Simulation summary

r²SCAN predicts that the (210) surface of FeBeSi in Pnma (no spin) has a specific surface energy of 2.36 J/m².
GGA-PBEsol gives the (110) surface of ReMo$_{7}$Si$_{16}$ in P4/mmm, No. 123 a specific surface energy of 2.30 J/m².
r²SCAN gives the (211) surface of Pd$_{2}$Se in Pnma, No. 62 a specific surface energy of 0.55 J/m².
r²SCAN predicts that the (101) surface of FeRhAl2 in I4/mmm has a specific surface energy of 2.14 J/m².
r²SCAN gives the (111) surface of CdAs in Pbca a specific surface energy of 0.50 J/m².
r²SCAN predicts that the (105) surface of ScMgCeN$_{3}$ in Imm2, No. 44 has a specific surface energy of 1.12 J/m².
r²SCAN predicts that the (111) surface of fluorite ZrO$_{2}$ has a specific surface energy of 1.06 J/m². In the lab, ZrO2 (monoclinic, P21/c) shows a mean surface energy of 1.9 J/m² (surface enthalpy, derived from experimental data).
r2SCAN+rVV10 predicts that the (101) surface of CdHgSi$_{2}$P$_{4}$ in I$\bar{4}$, No. 82 (remark: may be polar) has a specific surface energy of 1.05 J/m².
r²SCAN gives the (11$\bar{2}$0) surface of WHf$_{6}$Sb$_{2}$ in P$\bar{6}$2m, No. 189 a specific surface energy of 1.56 J/m².
r2SCAN+rVV10 predicts that the (10-10) surface of Cd2PbAs2 in P-3m1 has a specific surface energy of 0.62 J/m².
r²SCAN predicts that the (111) surface of Nd$_{3}$Pr in I4/mmm, No. 139 has a specific surface energy of 0.92 J/m².
r²SCAN predicts that the (20$\bar{2}$1) surface of Fe$_{3}$TiScSi in P6$_{3}$mc, No. 186 has a specific surface energy of 2.33 J/m².
r2SCAN+rVV10 gives the (203) surface of Tc$_{2}$SBr$_{2}$Cl$_{4}$ in C2/m, No. 12 a specific surface energy of 0.15 J/m².
r²SCAN predicts that the (11-20) surface of MnCN2 in R-3m has a specific surface energy of 0.58 J/m².
r²SCAN predicts that the (210) surface of Cu$_{4}$MgSc in F$\bar{4}$3m, No. 216 has a specific surface energy of 1.68 J/m².
r²SCAN predicts that the (111) surface of ZrNb3Mn4Si4 in Pm has a specific surface energy of 2.36 J/m².
r²SCAN gives the (10$\bar{1}$0) surface of RuFe in P6$_{3}$/mmc, No. 194 a specific surface energy of 2.28 J/m².
r²SCAN predicts that the (10-12) surface of Nb4V3Mn11 in P-3m1 has a specific surface energy of 2.29 J/m².
r²SCAN gives the (11$\bar{2}$0) surface of InAuZn$_{2}$O$_{4}$ in P$\bar{6}$m2, No. 187 a specific surface energy of 1.08 J/m².
r²SCAN gives the (010) surface of TaBiO$_{4}$ in P$\bar{1}$, No. 2 a specific surface energy of 0.67 J/m².
r²SCAN gives the (001) surface of Al$_{3}$CuMn$_{2}$ in C2/m, No. 12 a specific surface energy of 1.78 J/m².
r²SCAN predicts that the (601) surface of Ti$_{5}$NiMg$_{3}$N$_{9}$ in C2/m, No. 12 has a specific surface energy of 1.23 J/m².
r²SCAN predicts that the (011) surface of Co$_{4}$CrTi$_{3}$Si$_{4}$ in Pmc2$_{1}$, No. 26 has a specific surface energy of 2.27 J/m².
r²SCAN gives the (10-11) surface of FeCo3Ni3B3 in P63mc a specific surface energy of 2.57 J/m².